{"formula": "amorphous In-Ga-Zn oxide (In:Ga:Zn = 2:1:2)", "case": "O atom (bonded to 2 In, 1 Ga and 1 Zn; 3.39 Å from the defect) at an O vacancy with one H 3.2 Å away (charge -1; as H on metal; the missing O was bonded to 1 In, 1 Ga and 2 Zn; the metals nearest to the vacant site are Ga at 1.5 Å, In at 1.9 Å, Zn at 2.2 Å, In at 3.0 Å and In at 3.6 Å)", "xc": "DFT (r2SCAN)", "remark": "not checked against measurements; a learned potential made the glass; metals trap two of the electrons, and in HSE06 such forms are almost never as stable as charge +1; without the cell's charged background, about 0.2 eV higher per unit of positive charge; with the core hole its sign may differ", "initial-state O 1s core-level shift (CLS) from the mean O binding energy in the defect-free film [eV]": 0.24, "initial-state contribution to the O 1s binding energy shift, referenced to the same atom with no defect present [eV]": 0.29}
{"formula": "reaction TaCp2(NH)* + H* → TaCp(NH)* + CpH* on N-terminated ε-TaN(10-11)", "xc": "optB88-vdW//rev-vdW-DF2", "remark": "the same calculation in rev-vdW-DF2 missed its lab check; the barrier may be far too high, as the path may not begin at the reactant's lowest pose; the path's real top is probably higher; only an estimate, as no saddle converged", "E_a relative to separately adsorbed reactants [eV]": 2.07}
{"formula": "amorphous mixed oxide of indium, gallium and zinc in the atomic proportions 1:4:1", "case": "O atom (bonded to 1 In, 1 Ga and 1 Zn at 1.82 to 2.14 Å), pristine, quenched model 8", "xc": "LAK on r2SCAN geometries", "remark": "such values missed their lab check; a learned potential made the glass", "oxygen-17 quadrupolar coupling C_Q [MHz]": 5.07}
{"formula": "gaseous BH(OEt)", "case": "name: ethoxohydridoboron", "xc": "G0W0@ωB97X-D3(BJ)//ωB97X-D3(BJ)", "remark": "not checked against measurements", "binding energy of occupied level 1 counted down from the HOMO, degenerate levels counted once [eV]": 8.0, "binding energy of occupied level 2 counted down from the HOMO, degenerate levels counted once [eV]": 12.2, "binding energy of occupied level 3 counted down from the HOMO, degenerate levels counted once [eV]": 12.6, "binding energy of occupied level 4 counted down from the HOMO, degenerate levels counted once [eV]": 12.8, "binding energy of occupied level 5 counted down from the HOMO, degenerate levels counted once [eV]": 13.7, "binding energy of occupied level 6 counted down from the HOMO, degenerate levels counted once [eV]": 14.0}
{"formula": "ZrO2", "sg": "Pca21", "case": "polar orthorhombic structure, axes b < c < a, in tension along [010], other stresses relaxed", "xc": "DFT (r2SCAN)", "remark": "on a k-mesh that may miss the band edges", "theoretical band gap at 12.5% tensile strain [eV]": 3.71, "theoretical band gap at 13.8% tensile strain [eV]": 3.70, "theoretical band gap at 15% tensile strain [eV]": 3.72, "theoretical band gap at 16.2% tensile strain [eV]": 3.79, "theoretical band gap at 17.5% tensile strain [eV]": 3.84}
{"formula": "zinc-blende InP", "case": "Bi replacing P, zero net charge", "xc": "PBEsol (partly with r2SCAN force constants) + T-matrix", "remark": "not checked against measurements", "frequency of the lowest phonon-scattering resonance, sharp or broad, determined from scattering phase shifts [THz]": 1.1}
{"formula": "Zn-for-W substitution in amorphous Ru46W28N26", "case": "average over sites", "xc": "RPBE on r2SCAN geometries", "remark": "not checked against measurements; a learned potential made the glass; other atoms move most in some hops; some hops end in hardly any well; only 2 sites gave a value; sites were chosen for an easy hop of the host's atom", "migration barrier into a neighboring W vacancy [eV]": 0.82}
{"formula": "gaseous V(O)Et3", "case": "name: triethyloxovanadium", "xc": "ωB97M-V//ωB97X-D3(BJ)", "remark": "not checked against measurements", "ionization energy without geometry relaxation [eV]": 9.35, "IE_ad (rearranged cation structure) [eV]": 6.22, "EA (vertical) [eV]": 0.92, "adiabatic electron affinity [eV]": 1.59, "vertical detachment energy of the anion [eV]": 2.02}
{"formula": "Fe ad-cluster of 2 atoms on Ag(111)", "case": "most stable configuration found, no reaction with the surface", "xc": "r2SCAN+rVV10", "remark": "this method missed its lab check", "binding energy per atom relative to isolated adatoms (positive = bound) [eV]": 0.23, "E_(N−1) + E_1 − E_N (adsorbed clusters and isolated adatom) [eV]": 0.45, "formation energy per atom with respect to bulk metal [eV]": 2.24, "binding energy per atom relative to free atoms (positive = bound) [eV]": 2.65}
{"formula": "reaction Al(C2H5)2(hfac)* → Al(C2H5)(hfac)* + C2H5* on Al/Cu-terminated η2-CuAl(001) (axes b < c < a)", "case": "hfac: hexafluoroacetylacetonate", "xc": "optB88-vdW//rev-vdW-DF2", "remark": "the same calculation in rev-vdW-DF2 missed its lab check", "transition-state energy relative to the adsorbed reactant [eV]": 0.60, "apparent activation barrier, referenced to the gas-phase reactant [eV]": -2.56}
{"formula": "α-cristobalite SiO2(101) surface with 4.9 single silanol groups per nm²", "case": "band of the Si-O stretch of OH bonded to Si (mixed with the bend of OH bonded to Si; motion of the slab's own bonds; 6 modes per cell) at the reacting site before the step Mo(CO)6 → Mo(CO)5* + CO, in-plane cell area of 1.6 nm²", "xc": "rev-vdW-DF2", "remark": "such values missed their lab check in r2SCAN+rVV10", "harmonic freq. (intensity-weighted avg.) [cm-1]": 893}
{"formula": "clean Al(111)", "case": "ordered monolayer of the phosphonic acid C11H25O3P (R-PO(OH)2 → RPO3H* + ½ H2, R = undecyl)", "xc": "optB88-vdW on rev-vdW-DF2 geometries", "remark": "this kind of calculation missed its lab check", "SAM packing density with the lowest energy per adsorbate (3.63 vs 4.15 vs 4.84) [molecules/nm²]": 4.15}
{"formula": "the gas-phase dissociation W(CO)4(PMe3) → W(CO)4 + PMe3", "xc": "ωB97M-V//ωB97X-D3(BJ)", "remark": "not checked against measurements", "0 K bond dissociation energy [eV]": 2.16}
{"formula": "reaction Al(CH3CH(CH2)CH3)(iPr-amd)* → Al(CH3CH(CH2)CH3)* + iPr-amd* on Al/Cu-terminated θ-CuAl2(101)", "case": "iPr-amd: N,N'-diisopropylacetamidinate", "xc": "optB88-vdW//rev-vdW-DF2", "remark": "the same calculation in rev-vdW-DF2 missed its lab check; the barrier may be too low, as DFT didn't follow the whole path", "transition-state energy relative to the adsorbed reactant [eV]": 1.13}
{"formula": "wurtzite AlN with Li on 12.5% of the cation sites and V on 12.5% of the cation sites", "case": "stress-free, one quasi-random Al36Li6V6N48 cell, uniform polarization reversal through the layered hexagonal structure", "xc": "r2SCAN+rVV10", "remark": "an electronic state is unsure", "average volume per cation in the transition-state structure [Å³]": 19.82, "axial ratio c/a of the saddle-point configuration": 1.302}
{"formula": "adsorbed Sn monomer at a type-B step (triangular microfacet) on Ir(111)", "xc": "transition-state theory on PBEsol with r2SCAN+rVV10's prefactor", "remark": "the same calculation in r2SCAN+rVV10 missed its lab check on barriers", "hopping rate per path for step descent at 25 °C [s⁻¹]": 75000, "hopping rate per path for step descent at 100 °C [s⁻¹]": 2.2e+06, "hopping rate per path for step descent at 250 °C [s⁻¹]": 1e+08, "hopping rate per path for step descent at 400 °C [s⁻¹]": 8.6e+08}
{"formula": "the reaction SiH3Cl* → SiH3* + Cl* on Si-terminated NiSi2(111) precovered with 15.6 Ni per nm²", "case": "1.15 nm² cell", "xc": "rev-vdW-DF2", "remark": "not checked against measurements", "surface reaction energy ΔE, each adsorbate in its own cell [eV]": -0.17}
{"formula": "CH3CH2CH2C(ads) → CH3CH2CHC(ads) + H(ads) on RuAl(110) with mixed Al/Ru termination", "xc": "rev-vdW-DF2", "breaking C-H bond distance at the TS [Å]": 1.64, "TS imaginary mode frequency with a frozen slab (absolute value) [cm-1]": 786, "net QTAIM charge on the adsorbate in the transition state [e]": -0.66, "ZPE difference between transition state and initial state [eV]": -0.15}
{"formula": "triclinic ordered GeSe0.75S0.25", "sg": "P-1, #2", "case": "interstitial Ti atom, atomically ordered alloy", "xc": "r2SCAN+rVV10", "closest titanium–sulfur distance, charge state +4 [Å]": 2.33, "closest titanium–sulfur distance, charge state +3 [Å]": 2.33, "closest titanium–sulfur distance, charge state +2 [Å]": 2.36, "closest titanium–sulfur distance, charge state 0 [Å]": 2.41, "closest titanium–sulfur distance, charge state -1 [Å]": 2.27, "closest titanium–sulfur distance, charge state -2 [Å]": 2.50}
{"formula": "cubic W", "sg": "Im-3m, #229", "case": "step along [010] on the (100) surface, 13-fold coordinated W atom (neighbors within 3.28 Å) on the stepped (301) surface with 4.7 Å wide terraces and unreconstructed single-layer steps", "xc": "DFT (PBEsol)", "outward displacement from the bulk position normal to the vicinal surface [Å]": 0.02, "mean bond strain with respect to the bulk crystal [%]": -0.5, "centre of the occupied d band (ε_d − E_F) [eV]": -3.09}
{"formula": "non-crystalline GeSe", "case": "reaction Ge-Se + HF → Ge-F + H-Se of one molecule with one Ge-Se bond, site selected as typical, Ge–Se distance 2.4 Å, first shell of 4 Se for the attacked Ge and 2 Ge for the leaving Se, Ge–Se–Ge = 98°", "xc": "PBE0-D3(BJ) on r2SCAN+rVV10 geometries", "remark": "barely checked against measurements; a learned potential made the glass; probably about 0.2 eV too low, to judge by coupled cluster on molecules; the highest of 2 saddles", "transition-state energy relative to the gas-phase molecule and pristine glass [eV]": 1.37, "barrier height from the molecule's lowest-energy configuration adjacent to the bond [eV]": 1.58}
{"formula": "β-Si3N4 (0001) facet functionalized with NH2 at 6.0/nm² and NH at 6.0/nm²", "case": "C atom (in C2H7NSi; bonded to 3 H and N; one of 2 alike) of the adsorbed product of the step N-SiH(NMe2)2* + H → N-SiH(NMe2)* + HNMe2 (earlier: SiH(NMe2)3 binds at N-H and loses NMe2 as HNMe2), adsorbed at an areal density of 0.67/nm²", "xc": "r2SCAN ΔSCF on r2SCAN+rVV10 geometries", "remark": "not checked against measurements; the product may have lower forms", "C 1s CLS (ref.: C bonded to 3 H and N in SiH(NMe2)3 gas) [eV]": -1.06, "initial-state contribution to the C 1s core-level shift relative to C bonded to 3 H and N in gas-phase SiH(NMe2)3 [eV]": -0.11, "final-state component of the C 1s XPS shift relative to C with 3 H and N neighbors in gaseous tris(dimethylamino)silane [eV]": -0.95}
{"formula": "CoAl", "sg": "Pm-3m", "case": "randomly placed interstitial C atoms, 11.8 per 100 lattice sites, begun with parallel moments, atoms at rest, averaged over directions", "xc": "LDA + Kubo-Greenwood on PBEsol geometries", "remark": "not checked against measurements; a cell changed shape, which a film might not allow; not fully relaxed", "residual resistivity ρ_↑ of the spin channel parallel to the initial magnetic moments [μΩ cm]": 280, "spin-down residual resistivity (spin antiparallel to the initial moments) [μΩ cm]": 360}
{"formula": "o-HfO2", "sg": "Pca2_1, #29", "case": "N–N complex (N_{O}–N_{O}), charge -1, spin 1/2, on the O site with 3 Hf at a mean 2.10 Å and the O site with 4 Hf at a mean 2.18 Å, about C1 symmetry, nucleus: O with 3 Hf at 2.05 to 2.13 Å, 2.81 Å from the atom with the most spin", "xc": "hybrid DFT (HSE06)", "remark": "this charge is never the stable one; the electron may be partly the host's own", "isotropic ¹⁷O HFCC [MHz]": -9.29, "uniaxial hyperfine constant b of the oxygen-17 nucleus (A∥ = a + 2b) [MHz]": -4.04, "oxygen-17 quadrupole coupling constant (QCC) [MHz]": 1.94, "asymmetry parameter η": 0.73, "atomic spin population (Voronoi partitioning) [electrons]": 0.022, "l = 0 projected spin population in the atom's PAW sphere [electrons]": 0.001}
{"formula": "bixbyite (Ia-3) Y2O3 with a hydroxylated (111) face carrying bridging OH at an areal density of 3.1 nm⁻²", "case": "surface Y atom (bonded to 5 O, and to O of the adsorbate; 1.5 Å below the adsorbate-free surface's top heavy atom) beside reacted acetylacetone (enol) (split into C5H7O2 (on Y) and H (on O)), adsorbed at an areal density of 0.52/nm²", "xc": "r2SCAN+rVV10", "remark": "other products may be lower", "d_min(Y–O) [Å]": 2.26, "longest Y–O bond [Å]": 2.33, "d(Y–O_ads) [Å]": 2.51}
{"formula": "amorphous In-Ga mixed oxide with a molar In-to-Ga ratio of 3:1", "case": "O atom (bonded to 2 In and 1 Ga; 2.98 Å from the defect) at interstitial H (charge +1; as a hydroxyl; nearest metals Ga at 2.5 Å, In at 2.5 Å, In at 2.6 Å, In at 2.6 Å and In at 3.1 Å)", "xc": "LAK on r2SCAN geometries", "remark": "such values missed their lab check; a learned potential made the glass", "oxygen-17 quadrupolar coupling C_Q [MHz]": 5.08}
{"formula": "amorphous In-Ga mixed oxide with a molar In-to-Ga ratio of 2:1", "case": "O atom (bonded to 2 In and 2 Ga; 3.37 Å from the defect) at an O vacancy (charge 0; the missing O was bonded to 2 In and 1 Ga; nearest metals Ga at 1.5 Å, In at 1.9 Å, In at 2.4 Å, In at 3.2 Å and Ga at 3.3 Å)", "xc": "DFT (r2SCAN)", "remark": "such values missed their lab check; a learned potential made the glass", "oxygen-17 quadrupolar coupling C_Q [MHz]": 2.30, "electric field gradient asymmetry parameter": 0.81}
{"formula": "zinc-blende GaAs", "sg": "F-43m", "case": "interstitial C, charge 0, Cs but nearly C2v symmetry", "xc": "RPBE at r2SCAN's lattice", "remark": "the ground state's spin is unsure", "C–As bond length at the defect (64-site supercell, single k-point) [Å]": 1.848}
{"formula": "Si(111) surface with each topmost Si atom capped by a single OH", "case": "etch step (*Si)3Si(OH) + HF(g) → (*Si)2SiF(OH) + *SiH (HF breaking the Si-Si back bond), simulation cell of 1.15 nm²", "xc": "r2SCAN+rVV10", "remark": "its k-points omit Γ, so the gap may be too wide", "energy of the highest occupied state of the initial slab, referenced to vacuum [eV]": -4.56, "E_LUMO − E_vac of the slab before reaction [eV]": -3.26}
{"formula": "amorphous InGaZnO4 with 6.9 OH per nm²", "case": "band of the Si-Cl stretch of Cl bonded to Si (the lower in wavenumber of 2 such; one mode per cell) at the reacting site after the step O-Si(SiCl3)Cl2* + H2O → O-Si(SiCl3)Cl(OH)* + HCl (earlier: Si2Cl6 binds at O-H and loses Cl as HCl; SiCl3 = trichlorosilyl), 1.2 nm² cell", "xc": "r2SCAN+rVV10", "remark": "such values missed their lab check in r2SCAN+rVV10; one small patch, and a learned potential made the glass; the product may have lower forms", "harm. freq. [cm-1]": 438}
{"formula": "amorphous mixed oxide of indium, gallium and zinc in the atomic proportions 3:1:1", "case": "O atom (neighbours Ga at 1.91 Å (which has 4 O), Zn at 2.05 Å (4 O), In at 2.27 Å (5 O), In at 2.32 Å (5 O); 2.73 Å from the defect) at an O vacancy (charge 0; the missing O was bonded to 3 In; nearest metals In at 1.7 Å, In at 1.9 Å, In at 2.0 Å, In at 3.6 Å and Zn at 3.7 Å)", "xc": "r2SCAN ΔSCF", "remark": "not checked against measurements; a learned potential made the glass", "XPS chemical shift ΔE_b of the O 1s level relative to its mean in the defect-free film [eV]": 0.20}
{"formula": "bare Co(0001)", "case": "C atom (in C2H5; bonded to 2 H and C, and to 3 Co of the surface) of the adsorbed product of the step ZnEt2 → ZnEt* + Et*, coverage 1.19 per nm²", "xc": "r2SCAN ΔSCF on r2SCAN+rVV10 geometries", "remark": "not checked against measurements; the product may have lower forms", "C 1s core-level shift vs. C bonded to 3 H and C in gaseous DEZ (adsorbate-free surface work function added) [eV]": -1.31, "initial-state part of the C 1s shift (relative to C bonded to 3 H and C in gaseous ZnEt2, after adding the adsorbate-free surface's work function) [eV]": 2.31, "final-state (screening) part of the C 1s shift (relative to C bonded to 3 H and C in gaseous ZnEt2, after adding the adsorbate-free surface's work function) [eV]": -3.62}